Calculated properties

HSE06 run on hexagonal W2N3, S substituting for N (3-fold site), 1 in every 24 substituted (remark: doubtful: it includes the strain energy of another functional's geometry) finished: substitutional energy = -2.21 eV
PET-MAD-S 1.6 (machine-learned potential) run on Mo2W4VTa (space group P-4m2), Nb substituting for Ta, 1 in every 4 substituted finished: substitutional energy = 0.14 eV